Simulation summary

Formula & Symmetry & Case & Functional & Remark & Result \\
\hline
WHfTe4 & - & sheet & PBEsol & - & WF 5.1 eV \\
NiCaK2F6 & P4/mmm & - & PBE+U & - & E_form -3.2 eV atom⁻¹ \\
Si3C2Ge & Cmc21 & at 8 GPa & GFN1-xTB (tight binding) & - & electronic density of states near the Fermi level (within about 0.4 eV) 0.200 states/eV per atom \\
GaInNSb & Pmm2 & - & PBE & - & electronic density of states near the Fermi level (within about 0.2 eV) 0.280 states/eV per atom; mean Fermi velocity ⟨v_F⟩ 7.577 10⁵ m/s \\
AuCuO2 & R-3m & at p = 8 GPa & PBEsol & doubtful: the run may have ended in a false, metastable or unconverged electronic or spin state & electronic density of states near the Fermi level (within about 0.2 eV) 0.840 states/eV per atom; mean Fermi velocity ⟨v_F⟩ 2.879 10⁵ m/s; largest single-site spin moment (m_max) 0.000 μB \\
SnAg2Au3 & C2/m & biaxially strained by -1% in the (001) plane & r2SCAN & - & unit-cell parameter a 8.909 angstrom; lattice constant b 4.898 angstrom; lattice parameter c 5.790 angstrom; D_calc 13.97 g cm⁻³; mean nearest-neighbour distance 2.851 angstrom; shortest center-to-vertex distance in the Ag coordination polyhedron 2.846 angstrom \\
Al2CdO4 & I-4 & at p = 4 GPa & PBEsol & - & conduction-band effective mass 0.36 mₑ \\
TiNbGe2Si2 & C2 & - & rSCAN & doubtful: it includes the strain energy of another functional's geometry & E_form -0.4 eV atom⁻¹ \\